DFT-PBE run on monoclinic PSe3Sr (space group P21/c), -0.75% biaxial strain in the (001) plane finished: longest Sr bond length in the first coordination shell = 3.397 Å, lattice strain perpendicular to the (001) planes = 0.748 %
DFT-PBE run on ZrMoS4, sheet, +2% biaxial strain in its plane finished: CBM depth below vacuum = 6.21 eV
PET-MAD-S 1.6 (machine-learned potential) run on trigonal Ge3SSeTe (space group P3m1) (remark: doubtful: it relaxed to a cell whose proportions differ from the given one's by over 8%) finished: G_VRH = 22.07 GPa, Hill Young's modulus E_H = 53.89 GPa, C11 = 85.97 GPa, C12 = 25.05 GPa, C13 = 23.05 GPa, C33 = 26.78 GPa
DFT-PBEsol run on monoclinic ordered In0.5Ga1.5O3 (space group Cm) finished: mean first-shell distance at the Ga site = 2.068 Å
DFT (LDA) run on zircon-type scandium phosphate, +0.5% biaxial strain in the (001) plane finished: m_h* (harmonic average over directions) = 2.215 m₀, strain energy = 0.494 meV atom⁻¹, mean in-plane stress σ_∥ (positive = tensile) = 1.564 GPa
DFT-PBE run on monoclinic O6RuSr2Zr (space group C2/m), -1.6% uniaxial strain along [001] finished: longest O bond length in the first coordination shell = 2.092 Å, mean transverse strain ε_trans = 0.542 %
DFT (LDA) run on monoclinic CdMg2Se8Sn5 (space group Pm) finished: formation energy per atom = -0.50 eV atom⁻¹
DFT-PBEsol run on tetragonal Ca2FeNbO6 (space group P4/mmm) (remark: doubtful) finished: maximum spin magnetic moment on a single atom = 2.189 Bohr magnetons
SevenNet-0 (machine-learned potential) run on L12 InMg3 (space group Pm-3m) finished: incompressibility = 38 GPa
DFT (r2SCAN) run on In3AlO6 (space group R3) (remark: doubtful: it includes the strain energy of another functional's geometry) finished: formation energy per atom = -2.14 eV atom⁻¹
DFT (LDA) run on monoclinic ordered SnS1.5Se0.5 (space group Cm), P3m1 order (remark: doubtful: it includes the strain energy of another functional's geometry) finished: energy relative to the ordered P2/m structure = 3.337 meV atom⁻¹
MS2 run on orthorhombic CHfSiSn (space group Pmm2) (remark: doubtful: it includes the strain energy of another functional's geometry) finished: formation energy per atom = 0.42 eV atom⁻¹
DFT (LDA) run on Sr2Br3I (space group P-6m2) finished: m_h* (harmonic average over directions) = 2.558 m₀
SevenNet-0 (machine-learned potential) run on monoclinic Co2HfPtSi4 (space group Pm) finished: incompressibility = 159 GPa
DFT-PBE run on CdZn2S3 (space group R3), -1% biaxial strain in the (0001) plane finished: lattice parameter a = 6.789 Å, lattice parameter c = 19.63 Å, volumetric mass density = 4.315 g/cm3, average distance from each atom to its closest neighbor = 2.382 Å, d_min(Zn–first shell) = 2.328 Å, longest Zn bond length in the first coordination shell = 2.404 Å
DFT-PBEsol run on monoclinic AlN3Sc2 (space group C2/m), -1.5% uniaxial strain along [100] finished: electron effective mass m* = 0.26 m₀